Calculated properties

Task: estimate the RPBE result for a F–Al defect pair (F_i–Al_Ge) in germanium-I (exp. lattice, q = -2, C3v).
Answer: Al–F bond length at the defect (64-site supercell, single k-point) 1.817 Å